DFT-r2SCAN predicts that Mg3Ni2Ge3 (space group Cmcm) has a Fermi-level density of states of 0.34 per eV per atom.